Crystal  Space group  Case  Method  Volume [Å³/atom]
Al5As2Sb3  I-4m2  +1% biaxial strain in the (001) plane  r2SCAN  27.0